DFT results

crystal  symmetry  system  functional  remark  result
(101)-oriented scheelite GeO4Zr surface  -  8.8 Å thick  hybrid DFT (HSE06)  -  mean distance to the nearest neighbour 1.811 Å; distance between the film's outermost nuclei 8.238 Å; shortest distance between two atoms 1.722 Å
(111)-oriented Ru3V surface  Pm-3m  10.8 Å thick  DFT (r2SCAN)  -  mean distance to the nearest neighbour 2.569 Å; distance between the film's outermost nuclei 8.601 Å; shortest distance between two atoms 2.495 Å
(010)-oriented CuHg2InSe4 surface  Cm  6.3 Å thick  DFT (r2SCAN)  -  mean distance to the nearest neighbour 2.478 Å; distance between the film's outermost nuclei 4.844 Å; shortest distance between two atoms 2.363 Å
Ni2Sn3  -  film with its surfaces parallel to the (0001) planes, approx. thickness 12 Å, Ge instead of the outermost Sn  DFT (PBEsol)  -  mean distance to the nearest neighbour 2.538 Å; height between the outermost atoms 9.939 Å; distance from a replaced site to the nearest atom of the rest of the film 2.477 Å
HfTiNbN3  P3m1  (11-20) surface, 4.6 Å film  DFT (r2SCAN)  -  mean distance to the nearest neighbour 2.083 Å; distance between the film's outermost nuclei 3.172 Å; shortest distance between two atoms 2.005 Å
V2NAs  P63/mmc  (11-20) surface, 4.6 Å film  DFT (r2SCAN)  -  mean distance to the nearest neighbour 2.057 Å; distance between the film's outermost nuclei 3.736 Å; shortest distance between two atoms 1.855 Å
(11-20)-oriented La2Y3 surface  R-3m  5.4 Å thick  DFT (r2SCAN)  -  mean distance to the nearest neighbour 3.432 Å; distance between the film's outermost nuclei 3.649 Å; shortest distance between two atoms 3.325 Å
InY2Zn  -  film with its surfaces parallel to the (110) planes, approx. thickness 8 Å, Cd instead of the outermost In  DFT (PBEsol)  -  mean distance to the nearest neighbour 3.071 Å; height between the outermost atoms 5.209 Å; distance from a replaced site to the nearest atom of the rest of the film 3.140 Å
(100)-oriented DyRh2Si2 surface  I4/mmm  4.0 Å thick  DFT (PBEsol)  -  mean distance to the nearest neighbour 2.436 Å; distance between the film's outermost nuclei 2.246 Å; shortest distance between two atoms 2.317 Å
Nb6Mo5Mn  Immm  (001) surface, 6.7 Å film  DFT (r2SCAN)  -  mean distance to the nearest neighbour 2.701 Å; distance between the film's outermost nuclei 4.432 Å; shortest distance between two atoms 2.684 Å
Lu2O3  R-3c  (10-11) surface, 9.2 Å film  hybrid DFT (HSE06)  -  mean distance to the nearest neighbour 2.110 Å; distance between the film's outermost nuclei 8.554 Å; shortest distance between two atoms 2.039 Å
(001)-oriented AlCr4Te8 surface  F-43m  16.6 Å thick  DFT (r2SCAN)  -  mean distance to the nearest neighbour 2.660 Å; distance between the film's outermost nuclei 14.48 Å; shortest distance between two atoms 2.597 Å
RuV5W4  -  film with its surfaces parallel to the (101) planes, slab thickness ca. 9 Å, Miller indices {510} in the underlying cubic lattice, Ta substitution at the outermost V positions  DFT (PBEsol)  -  mean distance to the nearest neighbour 2.558 Å; height between the outermost atoms 8.319 Å; distance from a replaced site to the nearest atom of the rest of the film 2.526 Å
Cd2HgSSe2  Cmc21  (010) surface, 11.0 Å film  hybrid DFT (HSE06)  -  mean distance to the nearest neighbour 2.545 Å; distance between the film's outermost nuclei 9.195 Å; shortest distance between two atoms 2.406 Å
(001)-oriented CsKO surface  C2/m  6.8 Å thick  DFT (PBEsol)  -  mean distance to the nearest neighbour 2.595 Å; distance between the film's outermost nuclei 5.985 Å; shortest distance between two atoms 2.555 Å
(110)-oriented AlCo2SbTa2 surface  I-42d  6.1 Å thick  DFT (r2SCAN)  -  mean distance to the nearest neighbour 2.431 Å; distance between the film's outermost nuclei 4.592 Å; shortest distance between two atoms 2.384 Å
GeYZr  -  film with its surfaces parallel to the (100) planes, about 8 Å thick, orientation given in the ordered crystal's axes, with terbium in place of the outermost yttrium  DFT (PBEsol)  -  mean distance to the nearest neighbour 2.845 Å; height between the outermost atoms 6.247 Å; distance from a replaced site to the nearest atom of the rest of the film 2.907 Å
(110)-oriented GeO4V surface  I41md  6.6 Å thick  hybrid DFT (HSE06)  -  mean distance to the nearest neighbour 1.812 Å; distance between the film's outermost nuclei 6.285 Å; shortest distance between two atoms 1.753 Å
(110)-oriented Hf4RuZn3 surface  P4/mmm  4.6 Å thick  DFT (r2SCAN)  -  mean distance to the nearest neighbour 2.736 Å; distance between the film's outermost nuclei 2.544 Å; shortest distance between two atoms 2.612 Å
(11-20)-oriented CNb2P MAX phase surface  -  6.5 Å thick  DFT (r2SCAN)  -  mean distance to the nearest neighbour 2.232 Å; distance between the film's outermost nuclei 5.452 Å; shortest distance between two atoms 2.130 Å
AgPd8Zn2  -  film with its surfaces parallel to the (010) planes, about 10 Å thick, orientation given in the ordered crystal's axes, with gold in place of the outermost palladium  DFT (PBEsol)  -  mean distance to the nearest neighbour 2.591 Å; height between the outermost atoms 9.467 Å; distance from a replaced site to the nearest atom of the rest of the film 2.545 Å
(11-20)-oriented CuF6Ni surface  R-3  12.2 Å thick  DFT (r2SCAN)  doubtful  mean distance to the nearest neighbour 1.804 Å; distance between the film's outermost nuclei 12.67 Å; shortest distance between two atoms 1.715 Å
(100)-oriented F7Lu2Tl surface  Cmmm  10.3 Å thick  hybrid DFT (HSE06)  -  mean distance to the nearest neighbour 2.225 Å; distance between the film's outermost nuclei 9.755 Å; shortest distance between two atoms 2.073 Å
LiMgCl2Br  P21/m  (010) surface, 7.5 Å film  hybrid DFT (HSE06)  -  mean distance to the nearest neighbour 2.391 Å; distance between the film's outermost nuclei 8.654 Å; shortest distance between two atoms 2.351 Å
(11-20)-oriented LiPSr surface  P-6m2  8.5 Å thick  DFT (r2SCAN)  -  mean distance to the nearest neighbour 2.582 Å; distance between the film's outermost nuclei 6.465 Å; shortest distance between two atoms 2.313 Å
(110)-oriented ordered Zr0.5Ti0.5Pd surface  P4/mmm  13.0 Å thick  DFT (r2SCAN)  -  mean distance to the nearest neighbour 2.687 Å; distance between the film's outermost nuclei 11.18 Å; shortest distance between two atoms 2.525 Å
(010)-oriented Cu5Pt7 surface  C2/m  4.0 Å thick  DFT (r2SCAN)  -  mean distance to the nearest neighbour 2.539 Å; distance between the film's outermost nuclei 2.568 Å; shortest distance between two atoms 2.407 Å
(001)-oriented RuSeSn surface  P21/c  8.8 Å thick  DFT (r2SCAN)  -  mean distance to the nearest neighbour 2.460 Å; distance between the film's outermost nuclei 7.062 Å; shortest distance between two atoms 2.360 Å
(100)-oriented CS3Sc4 surface  I4/mmm  10.1 Å thick  DFT (r2SCAN)  -  mean distance to the nearest neighbour 2.369 Å; distance between the film's outermost nuclei 8.019 Å; shortest distance between two atoms 2.167 Å
(110)-oriented Ge3MgSr surface  Cmcm  8.5 Å thick  DFT (r2SCAN)  -  mean distance to the nearest neighbour 2.674 Å; distance between the film's outermost nuclei 7.174 Å; shortest distance between two atoms 2.451 Å
(001)-oriented AgPd4 surface  Immm  13.8 Å thick  DFT (r2SCAN)  -  mean distance to the nearest neighbour 2.719 Å; distance between the film's outermost nuclei 12.37 Å; shortest distance between two atoms 2.698 Å
CrB-type YGe  Cmcm  (110) surface, 11.8 Å film  DFT (r2SCAN)  -  mean distance to the nearest neighbour 2.799 Å; distance between the film's outermost nuclei 10.39 Å; shortest distance between two atoms 2.673 Å